Simulation summary

crystal, space group, case, functional, remark, ¹¹B Fermi contact term A_iso [MHz], A_dip(¹¹B) (A∥ = A_iso + 2A_dip) [MHz]
boron nitride (BN), No. 216, "pair made of substitutional C on the B site and a vacancy on the B sublattice (CB–VB), charge 0, spin 1, about Cs symmetry, nucleus: B with 4 N at 1.52 to 1.59 Å, 3.05 Å from the atom with the most spin, mean of 2 alike", DFT-HSE06, in a test radical the isotropic part was over 25% off the all-electron value, -7.25, 1.40